Q: What does ωB97M-V//r2SCAN+rVV10 give for the reaction O-Co(C5H5)* + HCOOH → O-Co(O2CH)* + CpH (co-reactant's ligand exchange; following O-H* + CoCp2 → O-Co(C5H5)* + CpH; the grafted Co is bonded to one O and one OH of the surface) on hydroxylated α-cristobalite SiO2(101) with 4.9 single silanols per nm² (1.63 nm² cell) (remark: not checked against measurements; its electronic state is in doubt; the reference surface isn't in its lowest form)?
A: The ΔE_ads before reaction (negative if bound) is -0.89 eV, the energy of reaction between isolated reactants and isolated products is -0.42 eV, the reaction energy at the most stable site found, from separated reactants to separated products is -0.52 eV and the reaction energy ΔE, separated reactants → adsorbed products (before desorption) is -0.54 eV.

Q: What does RPBE//r2SCAN+rVV10 give for the etch step F2(g) → F (on a further Si) + F (on the site's neighbour Si), with the surface's Si-Si parted (the first reaction of F2 near the Si-Si chain bond of (*Si)(*SiF)2SiF) on F-terminated Si(110) (one F per surface Si atom) (1.25 nm² cell) (remark: not checked against measurements)?
A: The energy of adsorption before reaction (negative = favourable) is 0.11 eV and the product energy minus the sum of the isolated reactant energies is -5.56 eV.

Q: What does HSE06-D3(BJ)//r2SCAN+rVV10 give for the etch step (*Ge)GeF3 + HCl(g) → *GeH + GeClF3(g) (HCl breaking the last Ge-Ge back bond; once the site has reacted with 2 F2) on Ge(100)-2×1 with the dangling bond of every dimer atom saturated by one F (1.28 nm² cell) (remark: not checked against measurements)?
A: The energy of adsorption before reaction (negative = favourable) is -0.34 eV and the reaction energy from separated reactants to separated products at the most favorable site found is 0.11 eV.